With r²SCAN+rVV10, we obtain for a zero-bias junction of w-ZnO(0001) with O-terminated IrO2(101) on both sides (8 cation planes thick, rutile IrO2 strained to fit the film, abrupt single-domain model, at the interface that the polarization points toward) (remark: not checked against measurements) a Zn(film)–O(electrode) contacts per unit interface area of 8.3 per nm², a min. contact length (film Zn to electrode O) of 1.96 angstrom, an interatomic distance averaged over Zn(film)···O(electrode) contacts of 2.02 angstrom, a Zn(film)–Ir(electrode) contacts per unit interface area of 5.5 per nm², a min. contact length (film Zn to electrode Ir) of 2.59 angstrom and an interatomic distance averaged over Zn(film)···Ir(electrode) contacts of 2.74 angstrom.